crystal & symmetry & system & functional & result \\
\hline
SnSiGe2 & P3m1 & Ga substituting for Sn, 1 in 9 & DFT-PBEsol & unit-cell parameter a 4.091 Å; lattice parameter c 6.789 Å; average nearest-neighbor distance at the 4-coordinate dopant site 2.430 Å; relative change in volume per atom -1.311 % \\
MnMg & Pm-3m & substitutional Zn impurity at the Mn site, 1 in every 16 substituted & DFT-r2SCAN & unit-cell parameter a 3.285 Å; average nearest-neighbor distance at the 8-coordinate dopant site 2.798 Å; relative change in volume per atom 0.240 % \\